Calculated properties

- Li2Mg3Si2 (lithium magnesium silicide) in R3m: DFT-r2SCAN modulus of rigidity 44 GPa, Young's modulus of elasticity 103 GPa
- Cu2MnI4 (copper manganese iodide) in I-42m: DFT-r2SCAN modulus of rigidity 10 GPa, Young's modulus of elasticity 27 GPa
- ZnIn2Se4 (zinc indium selenide) in I-4: DFT-r2SCAN modulus of rigidity 19 GPa, Young's modulus of elasticity 49 GPa
- intermetallic Mg7In5 in C2/m: DFT-r2SCAN modulus of rigidity 11 GPa, Young's modulus of elasticity 32 GPa